## a-InGaZnO4 (low density, 5.53 g/cc), In atom (with a share of the trapped electrons; neighbours O at 2.13, 2.25, 2.29 and 2.64 Å; nearest metal In at 2.85 Å; 1.93 Å from the defect) at an O vacancy holding one H (charge -1; as H on metal; the missing O was bonded to 2 In and 1 Ga; nearest metals In at 1.9 Å, Ga at 1.9 Å, In at 2.1 Å, Zn at 3.9 Å and Zn at 3.9 Å)
HSE06 on r²SCAN geometries results
remark: such values missed their lab check, which had only other elements; a learned potential made the glass; metals trap two of the electrons, and in HSE06 such forms are almost never as stable as charge +1
QCC C_Q for In-115: 350 MHz
quadrupolar asymmetry parameter ηQ: 0.74